Formula & Space group & System & Theory & Remark & Result \\
\hline
wurtzite beryllium oxide & - & defect pair of boron on the beryllium site and boron on the beryllium site & DFT-r2SCAN & B_Be–B_Be(-6) has rearranged away from the named sites; some electrons of B_Be–B_Be(-6) may be the host's own; B_Be–B_Be(-6) may not be converged & binding energy (positive if they attract) (B_Be(-3) + B_Be(-3) → B_Be–B_Be(-6)) 1.42 eV \\
Li₄InAsO₆ & C2, No. 5 & lithium vacancy defect, Wyckoff site 2a, x = 0, y = 0.29, z = 0 & DFT-HSE06 & further charges may be stable & transition level above valence band (+1/0) 0.26 eV; transition level below conduction band (+1/0) 4.63 eV; transition level above valence band (0/-1) 0.67 eV; transition level below conduction band (0/-1) 4.22 eV \\
Cs(NH3)NH2 & Pnma & interstitial Li & r²SCAN with HSE06 band edges & - & transition level above valence band (+1/0) 3.81 eV; transition level below conduction band (+1/0) 0.12 eV \\
Ag2Ti2P2S11 & Pnma & (001) surface, ending in 3 S over 2 Ti, from the bulk band edges & r²SCAN+rVV10 & - & electron affinity 4.90 eV \\
Re₀.₂₅Hf₀.₇₅ & P6₃/mmc, No. 194 & randomly substituted solid solution & DFT-r2SCAN & The cell didn't keep the structure that is given, since the atoms of one kind of site moved 0.46 Å together, its atoms lie 0.47 Å (rms) from their sites and it was strained by 11%, so its values are those of a distorted form & mean lengths of the given structures bonds (Re–Re) 3.07 Å; mean lengths of the given structures bonds (Re–Hf) 3.05 Å; mean lengths of the given structures bonds (Hf–Hf) 3.17 Å \\
argutite (germanium dioxide) & - & defect pair of aluminum on the germanium site and aluminum on the germanium site & DFT-r2SCAN & - & lowest energy found relative to the nearest pair (charge -2, 4.41 Å apart) -0.16 eV \\
Sb₃AsS₆(010) & Pmc2₁, No. 26 & S termination above Sb, S, S and Sb, from the bulk band edges & DFT-HSE06 & - & ionization potential 6.18 eV \\
CrGeTe₃ (chromium germanium telluride) & R-3, No. 148 & - & r²SCAN+rVV10 & - & nearest neighbours (Ge–Ge) 2.38 Å; nearest neighbours (Ge–Te) 2.59 Å; nearest neighbours (Cr–Te) 2.78 Å \\